r2SCAN on HSE06 geometries gives chromium at an interstitial site in diamond cubic Si (charge +1, spin 5/2, about Td symmetry, nucleus: Si with 4 Si at 2.33 to 2.35 Å, 4.8 Å from the atom with the most spin, mean of 4 alike) a Voronoi spin population of the atom of 0.011 electrons.